Computed values

| formula | symmetry | system | functional | defect formation enthalpy ΔHf [eV] |
|---|---|---|---|---|
| intermetallic Mg3ZnIn | C2/m, monoclinic | neutral magnesium vacancy defect (v_{Mg}) (next to 3 In, 7 Mg and 3 Zn), 30-atom supercell, referenced to the pure elements | r2SCAN | 0.70 |